Calculated properties

elemental silicon (Si) (Fd-3m), As on Si's site at the perfect 60° dislocation, Burgers vector 1/2⟨110⟩, line along ⟨110⟩, glide plane (111), core structure: glide set, with a 5/7 ring and its core atoms paired along the line, one defect per 15.4 Å of line / r2SCAN / distance between As and its closest neighboring atom at the core, charge +1: 2.36 Å / Löwdin atomic charge of As at the dislocation core (defect charge state +1): -0.01 e / lowest-energy site to core center distance (q = +1): 2.8 Å / excess Voronoi cell volume in the defect-free core at its preferred segregation site (charge state +1): -0.3 %